{"compound": "In2GaAlP4", "space_group": "P3m1", "system": "on the lattice of In2GaAlAs4", "method": "GGA-PBE", "theoretical bandgap [eV]": 0.25, "measured": "unstrained Al0.25Ga0.25In0.5P (alloy, F-43m): band gap = 2.25 eV (disordered alloy, at direct-indirect crossover composition)"}